DFT results

PET-OMat-S+D3(BJ) (machine-learned potential) run on Ga2Al2BAs5 in R3m, +1.5% biaxial strain in the (10-10) plane (remark: without LO-TO splitting) finished: ω_max(Γ) = 621 1/cm
rVV10+U run on FNiO2 in C222_1 finished: D(E) averaged from about 0.2 eV below to about 0.2 eV above E_F = 0.528 states/eV per atom
PBEsol+SOC run on CuMoO4-III in P-1 (remark: not the ground state) finished: net spin moment = 0.15 μB per atom
hybrid DFT (HSE06) run on Ag2BaGa3 in P6/mmm (remark: doubtful) finished: D(E) averaged from about 0.2 eV below to about 0.2 eV above E_F = 0.336 states/eV per atom
DFT (r2SCAN) run on hexagonal vanadium diboride finished: unit-cell parameter a = 2.985 Å, c lattice constant = 3.014 Å, density = 5.180 g/cm3, average nearest-neighbor distance = 1.912 Å, shortest V–neighbor distance in the first coordination shell = 2.289 Å, maximum distance from V to its first-shell neighbors = 2.289 Å [experimental value: a = 2.994, c = 3.048 Å (C32, B-rich), density 5.1 g/cm³ (hexagonal, X-ray)]
hybrid DFT (HSE06) run on germanium telluride in Pmn2_1 finished: theoretical electronic band gap = 0.90 eV [experimental value: GeTe (R3m): optical gap 0.8 eV (crystalline, approximate absorption edge, probably Burstein-shifted above the true gap)]
DFT (r2SCAN) run on Al3N6Sc2Y in P3m1 finished: density = 4.604 g/cm3, average nearest-neighbor distance = 2.151 Å, unit-cell parameter a = 3.084 Å, c lattice constant = 15.06 Å, average of the 6 shortest interatomic distances from the Y site = 2.325 Å
PET-OMat-S (machine-learned potential) run on Ba3SrAg4Se6 in Cm, -1% biaxial strain in the (100) plane finished: cell volume per atom = 28.2 Å³ per atom
hybrid DFT (HSE06) run on Si2WZr in Imm2 finished: wavenumber of the lowest-lying optical phonon at the Brillouin zone centre (negative if imaginary) = -27.19 1/cm
DFT (PBEsol) run on GaAl2As2Sb in I-4m2 (remark: doubtful) finished: average high-frequency dielectric constant = 12.29, mean long-wavelength refractive index = 3.506
PET-MAD-S 1.6 (machine-learned potential) run on Sc3InS in Pm-3m finished: G_VRH = 41.19 GPa, isotropic Young's modulus in the Voigt–Reuss–Hill (VRH) scheme = 105.7 GPa, elastic constant C11 = 180.3 GPa, elastic constant C12 = 31.58 GPa, elastic constant C44 = 27.13 GPa, Poisson's ratio (Voigt–Reuss–Hill average) = 0.283
DFT (r2SCAN) run on cadmium metastannate in P2_1/m, uniaxial strain ε = -1.5% along [010] finished: maximum distance from O to its first-shell neighbors = 2.266 Å, mean transverse strain ε_trans = 0.366 %
DFT (PBEsol) run on AlIn2P2Se2 in C2/m finished: wavenumber of the lowest-lying optical phonon at the Brillouin zone centre (negative if imaginary) = -29.87 1/cm
GFN1-xTB (tight binding) run on ordered Ga0.5Al0.5P in P-4m2, (001)-plane biaxial strain: +0.5% finished: cell volume per atom = 22.0 Å³ per atom
PET-OMat-S (machine-learned potential) run on Cu2Ni5Pd in I4/mmm finished: elastic constant C44 = 108.4 GPa, Poisson's ratio (Voigt–Reuss–Hill average) = 0.322, polycrystalline longitudinal elastic wave velocity v_l = 5.446 km/s, transverse sound velocity v_t of the polycrystalline aggregate = 2.793 km/s, θ_D from the mean sound velocity = 411.2 K
r²SCAN+D3(BJ) run on CuLaO6Y2 in Pm finished: average high-frequency dielectric constant = 5.255, mean long-wavelength refractive index = 2.292
PET-OMat-S (machine-learned potential) run on AgAuGa4In2La2 in C2, (001)-plane biaxial strain: +1.6% finished: wavenumber of the lowest-lying optical phonon at the Brillouin zone centre (negative if imaginary) = 36.14 1/cm
hybrid DFT (HSE06) run on Na2LiRhCl6 in R3, -0.8% uniaxial strain along [0001] finished: theoretical min. direct gap = 3.724 eV
DFT-LDA run on CGe6Si in P3m1, (0001)-plane biaxial strain: +1.5% finished: D(E) averaged from about 0.2 eV below to about 0.2 eV above E_F = 0.089 states/eV per atom, strain energy = 5.311 meV/atom, ⟨σ_∥⟩ (tension positive) = 2.941 GPa
GFN1-xTB (tight binding) run on ordered In0.25Al0.75As in P-43m, uniaxial strain ε = -1.6% along [001] finished: strain energy = 0.580 meV/atom, uniaxial stress (+ tensile, − compressive) = -0.481 GPa
DFT (PBEsol) run on Ca2CdPt2 in Immm finished: D(E) averaged from about 0.2 eV below to about 0.2 eV above E_F = 0.420 states/eV per atom, unscreened plasma energy averaged over polarisation directions = 5.015 eV, mean ρ_0 × λ over crystal directions = 14.10 10⁻¹⁶ Ω m²
DFT (r2SCAN) run on CTaTi3 in Pm-3m finished: unit-cell parameter a = 4.216 Å, density = 7.460 g/cm3, average nearest-neighbor distance = 2.282 Å
hybrid DFT (HSE06) run on Cl6Pb2RbTl in R3, lattice fixed to that of KTlPb2Cl6 finished: theoretical electronic band gap = 3.64 eV
LDA (VWN) run on RuTa4W in P4/mmm finished: D(E) averaged from about 0.4 eV below to about 0.4 eV above E_F = 0.590 states/eV per atom